| compound | symmetry | case | functional | remark | result |
|---|---|---|---|---|---|
| ZnAlBO4 | I-4 | (001) plane strained biaxially by +1.6%, remaining dimensions unchanged | r2SCAN+D4 | - | lowest optical phonon at the zone centre (negative if imaginary) 177.3 cm⁻¹; mean electronic relative permittivity 2.981; long-wavelength refractive index (mean over directions) 1.726; birefringence (extraordinary less ordinary index) -0.011 |
| PdAu2Zn2 | R-3m | pressurized to 1.5 GPa | PBEsol | - | lowest optical phonon at the zone centre (negative if imaginary) 98.86 cm⁻¹ |
| Rb2CdCl2Br2 | I4/mmm | - | r2SCAN | - | lowest optical phonon at the zone centre (negative if imaginary) 44.00 cm⁻¹; mean electronic relative permittivity 2.832; long-wavelength refractive index (mean over directions) 1.683; birefringence (extraordinary less ordinary index) 0.010 |
| Cr3MnIn2 | P4mm | - | PBEsol | doubtful | lowest optical phonon at the zone centre (negative if imaginary) 89.66 cm⁻¹ |